Computed values

With DFT-LDA, we obtain for rhombohedral Zr2CO [No. 166] a mean atomic volume of 12 Å³/atom.
With SOGGA11, we obtain for V3S4Se2 [P3m1] a D(E) averaged from about 0.2 eV below to about 0.2 eV above EF of 0.728 states/eV per atom, a spin polarization P close to the Fermi level of 8.11 % and a max. atomic spin moment ms of 0.503 μ_B.
Calculations on Ba2CaZn3O3S3 [R3] (-4.5% biaxial strain in the (0001) plane) with MS1 yield a mean atomic volume of 19 Å³/atom.
Calculations on BaNbP2O8 [C2/m] with TM yield a mean atomic volume of 14 Å³/atom.